Compound	Symmetry	Functional	V/N [Å^3/atom]
monoclinic Ag2P2O7	C2/m, monoclinic	N12	12.8
La5LuIn2N2	I4/mmm	WC	25.4
hexagonal FeGa2Si	P63/mmc, hexagonal	HSE	13.3
cubic CsVN2	Fd-3m, cubic	GGA-PBEsol	17.8